{"compound": "gaseous NiMe2(cod)", "system": "name: (1,5-cyclooctadiene)dimethylnickel", "method": "B2GP-PLYP-D3(BJ)//ωB97X-D3(BJ)", "remark": "not checked against measurements; spin-contaminated; an electronic state is unsure", "VDE (anion) [eV]": 1.80}
{"compound": "gaseous CoCp(C4H6)", "system": "name: (butadiene)(cyclopentadienyl)cobalt", "method": "PBE0-D3(BJ)//ωB97X-D3(BJ)", "remark": "not checked against measurements; a ground state's spin is unsure", "anion VDE (rearranged anion structure) [eV]": 0.85}